Simulation summary

Compound & System & Functional & Remark & k_t² [%] \\
\hline
wurtzite-type AlN with gadolinium substituted on 25% of the cation sites & stress-free, Al36Gd12N48 SQS supercell, one configuration & DFT-PBEsol & the same calculation in r2SCAN+rVV10 missed its lab check & 10.2 \\
wurtzite-type GaN with boron substituted on 16.7% of the cation sites & (0001) film, biaxial strain ε = +1%, one quasi-random cation arrangement in a Ga40B8N48 cell & DFT (LDA) & not checked against measurements; linear only in small fields; linear only in small strains; functionals disagree widely & 0.6 \\
wurtzite AlN with 8.33% Zn and 8.33% Ti on the cation sublattice & (0001) film, biaxial strain ε = +2%, one quasi-random cation arrangement in an Al40Zn4Ti4N48 cell & DFT (LDA) & the same calculation in r2SCAN+rVV10 missed its lab check & 17.3 \\
wurtzite GaN with Y on 33.3% of the cation sites & (0001) film at +2% biaxial strain, one quasi-random Ga32Y16N48 cell & DFT (LDA) & not checked against measurements & 14.8 \\
wurtzite-type Al0.67Sc0.33N with yttrium substituted on 8.33% of the cation sites & (0001) film, biaxial strain ε = +3%, one quasi-random cation arrangement in an Al28Sc16Y4N48 cell & r²SCAN+rVV10 & this method missed its lab check; functionals disagree widely & 40.5 \\
wurtzite GaN with 25% Mg and 25% Hf on the cation sublattice & stress-free, Ga24Mg12Hf12N48 SQS supercell, one configuration & DFT-PBEsol & not checked against measurements & 22.7 \\
Al0.67Sc0.33N (wurtzite), Ge content 12.5% of cation sites, compensating cation vacancies 4.17% of cation sites & stress-free, Al24Sc16Ge6N48 SQS supercell, one configuration & r²SCAN+rVV10 & this method missed its lab check & 17.5 \\
wurtzite-type Al0.75Sc0.25N with gallium substituted on 8.33% of the cation sites & stress-free, Al32Sc12Ga4N48 SQS supercell, one configuration & hybrid DFT (HSE06) & the same calculation in r2SCAN+rVV10 missed its lab check & 14.6 \\
wurtzite Al0.83Sc0.17N with La on 16.7% of the cation sites & stress-free, one quasi-random Al32Sc8La8N48 cell & DFT (r2SCAN) & the same calculation in r2SCAN+rVV10 missed its lab check & 9.6 \\
wurtzite AlN with In on 16.7% of the cation sites, with the dopants filling whole columns along c & stress-free, Al40In8N48 cell & DFT (r2SCAN) & the same calculation in r2SCAN+rVV10 missed its lab check & 5.8 \\
AlN (wurtzite), O content 12.5% of anion sites, compensating cation vacancies 4.17% of cation sites & unstrained Al46N42O6 supercell & DFT (r2SCAN) & the same calculation in r2SCAN+rVV10 missed its lab check & 6.2 \\
wurtzite Al0.67Sc0.33N with Hf on 6.25% of the cation sites and compensating vacancies on 2.08% of the cation sites & stress-free, one quasi-random Al28Sc16Hf3N48 cell & hybrid DFT (HSE06) & the same calculation in r2SCAN+rVV10 missed its lab check & 23.8 \\
wurtzite Al0.75Sc0.25N with charge-compensating vacancies on 4.17% of cation sites and 4.17% of N sites & stress-free, Al34Sc12N46 SQS supercell, one configuration & hybrid DFT (HSE06) & the same calculation in r2SCAN+rVV10 missed its lab check & 27.0 \\
wurtzite Al0.67Sc0.33N with Ti on 8.33% of the cation sites and C on 8.33% of the anion sites & stress-free, one quasi-random Al28Sc16Ti4C4N44 cell & hybrid DFT (HSE06) & the same calculation in r2SCAN+rVV10 missed its lab check & 25.3 \\
wurtzite Al0.67Sc0.33N with 8.33% Zn and 8.33% Hf on the cation sublattice & stress-free, Al24Sc16Hf4Zn4N48 SQS supercell, one configuration & DFT-PBEsol & the same calculation in r2SCAN+rVV10 missed its lab check; functionals disagree widely & 38.9 \\
wurtzite AlN with Zn on 8.33% of the cation sites and Hf on 8.33% of the cation sites & (0001) film at -1% biaxial strain, one quasi-random Al40Zn4Hf4N48 cell & DFT-PBEsol & the same calculation in r2SCAN+rVV10 missed its lab check & 7.5 \\
wurtzite AlN & stress-free & DFT (r2SCAN) & the same calculation in r2SCAN+rVV10 missed its lab check & 6.4 \\
wurtzite-type GaN with lutetium substituted on 8.33% of the cation sites & (0001) film, biaxial strain ε = +3%, one quasi-random cation arrangement in a Ga44Lu4N48 cell & DFT (LDA) & not checked against measurements & 7.6 \\
wurtzite-type Al0.67Sc0.33N with gallium substituted on 16.7% of the cation sites & (0001) film, biaxial strain ε = +3%, one quasi-random cation arrangement in an Al24Sc16Ga8N48 cell & DFT-PBEsol & the same calculation in r2SCAN+rVV10 missed its lab check & 38.8 \\
wurtzite-structure AlN alloyed with Y at 16.7% cation-site occupancy, Y atoms filling entire columns along c & unstrained Al40Y8N48 supercell & DFT-PBEsol & the same calculation in r2SCAN+rVV10 missed its lab check & 9.7 \\
wurtzite GaN with 8.33% Ca and 8.33% Hf on the cation sublattice & (0001) film, biaxial strain ε = 0%, one quasi-random cation arrangement in a Ga40Ca4Hf4N48 cell & r²SCAN+rVV10 & not checked against measurements & 3.8 \\
wurtzite-type Al0.67Sc0.33N with yttrium substituted on 16.7% of the cation sites & (0001) film, biaxial strain ε = +3%, one quasi-random cation arrangement in an Al24Sc16Y8N48 cell & DFT (LDA) & the same calculation in r2SCAN+rVV10 missed its lab check & 31.9 \\
wurtzite-type GaN with scandium substituted on 20.8% of the cation sites & stress-free, Ga38Sc10N48 SQS supercell, one configuration & DFT (r2SCAN) & not checked against measurements & 4.7 \\
Zn0.67Mg0.33O (wurtzite), Ge content 2.08% of cation sites, compensating cation vacancies 2.08% of cation sites & stress-free, Zn30Mg16GeO48 SQS supercell, one configuration & DFT (r2SCAN) & not checked against measurements & 11.7 \\
Al0.75Sc0.25N (wurtzite), Ti content 12.5% of cation sites, compensating cation vacancies 4.17% of cation sites & stress-free, Al28Sc12Ti6N48 SQS supercell, one configuration & DFT (LDA) & the same calculation in r2SCAN+rVV10 missed its lab check; functionals disagree widely & 51.0 \\
wurtzite AlN doped with B (16.7% of all cation sites), with the dopants restricted to alternating c-planes & unstrained Al40B8N48 supercell & hybrid DFT (HSE06) & the same calculation in r2SCAN+rVV10 missed its lab check & 6.8 \\
wurtzite Al0.75Sc0.25N with B on 8.33% of the cation sites & (0001) film at +2% biaxial strain, one quasi-random Al32Sc12B4N48 cell & DFT-PBEsol & the same calculation in r2SCAN+rVV10 missed its lab check & 29.9 \\
wurtzite AlN with Er on 8.33% of the cation sites & stress-free, one quasi-random Al44Er4N48 cell & r²SCAN+rVV10 & this method missed its lab check & 8.8 \\
wurtzite AlN with Si on 2.08% of the cation sites and C on 2.08% of the anion sites & stress-free, Al47SiCN47 SQS supercell, one configuration & hybrid DFT (HSE06) & the same calculation in r2SCAN+rVV10 missed its lab check & 7.0 \\
wurtzite Al0.75Sc0.25N with 8.33% Mg and 8.33% Si on the cation sublattice & stress-free, Al28Sc12Si4Mg4N48 SQS supercell, one configuration & DFT (r2SCAN) & the same calculation in r2SCAN+rVV10 missed its lab check & 15.1 \\
wurtzite GaN with In on 8.33% of the cation sites & (0001) film at -1% biaxial strain, one quasi-random Ga44In4N48 cell & r²SCAN+rVV10 & not checked against measurements & 1.4 \\
wurtzite AlN with 41.7% Sc on the cation sublattice, the Sc atoms filling neighboring basal planes in turn & unstrained Al28Sc20N48 supercell & r²SCAN+rVV10 & this method missed its lab check & 10.9 \\